With r2SCAN, we obtain for ScRu2Ga (space group Fm-3m, cubic) a N_3d(EF) of Sc in states/(eV·Sc atom) of 0.38, a N_4d(EF) of Ru in states/(eV·Ru atom) of 1.59, a N_4s(EF) of Ga in states/(eV·Ga atom) of 0.26 and a N_4p(EF) of Ga in states/(eV·Ga atom) of 0.31. Calculations on Cs6H3IBr2 (space group C2/m) with r²SCAN+rVV10 yield a number of electrons in occupied 5p states per Cs atom of 6.0, a mean energy of the filled cesium 5p states measured from the valence band edge of -8.01 eV, a number of electrons in occupied 1s states per H atom of 1.6, a mean energy of the filled hydrogen 1s states measured from the valence band edge of -0.10 eV, a number of electrons in occupied 5p states per I atom of 5.7 and a mean energy of the filled iodine 5p states measured from the valence band edge of -1.52 eV.